First-principles data

DFT (r2SCAN) gives Sc₃CrHf₃N₈ (#166) a density of states within about 0.4 eV of the Fermi level of 0.229 states/eV per atom, a spin polarisation near the Fermi level of 69.30 % and a largest spin moment on one atom of 2.241 μB.